Q: What does r2SCAN+rVV10 give for the reaction Ge-H* + ZnEt2 → Ge-Et* + ZnHEt (ligand's swap with surface hydrogen) on Ge(100)-(2×1), with one H on each dimer atom (1.28 nm² cell)?
A: The d(Ge–C) at the TS (bond formed) is 2.67 Å, the d(Zn–H) at the TS (bond formed) is 1.64 Å, the transition-state interatomic distance of the Ge–H bond broken in the reaction is 1.92 Å, the transition-state interatomic distance of the Zn–C bond broken in the reaction is 2.10 Å and the lower bound on ν‡ (imaginary mode, absolute value) is 124 cm^-1.